Simulation summary

| compound | system | functional | centre-to-ligand Au–F distance [angstrom] | angle F-Au-F [°] |
|---|---|---|---|---|
| gaseous AuF2⁺ | triplet, cation of: gold difluoride | ωB97X-D3(BJ) | 1.838 | 180 |